Crystal  Symmetry  System  Functional  Lowest optical phonon at the zone centre (negative if imaginary) [cm⁻¹]
AlAgSSe  No. 160  +3% isotropic strain within the (0001) plane  DFT (PBEsol)  46.54
MgAs<sub>2</sub>TiS<sub>6</sub>  No. 146  -  PET-OMat-S (machine-learned potential)  68.80